* La3Ni3Sb4 [I-43d]: r2SCAN formation energy -0.9 eV/atom
* GaAl31Sb38 [R3, rhombohedral]: r2SCAN+rVV10 bulk elastic modulus 50 GPa
* Co12Zn3InN3 [P4mm, tetragonal], H(i) center: r2SCAN binding energy E_b of one inserted H atom 0.12 eV, effective volume of one added hydrogen atom 2.7 Å3, change in total cell magnetisation on addition of one hydrogen atom 0.15 μB, loss of net moment upon insertion of a single hydrogen atom -0.15 μB
* chalcopyrite BeSiAs2 (102) surface: r2SCAN+rVV10 surface energy γ 1.2 J/m^2
* CdSn4Te5 [R-3m, rhombohedral]: r2SCAN+rVV10 net magnetic moment μ 0.0 μ_B/atom
* MoAlSi (0001) surface [P3_212, trigonal]: r2SCAN work function Φ 4.1 eV
* AgAuSe (021) surface [C2/m, monoclinic]: r2SCAN surface energy γ 0.3 J/m^2
* TlSc8Se3S9 [Cm, monoclinic]: r2SCAN net magnetic moment μ 0.0 μ_B/atom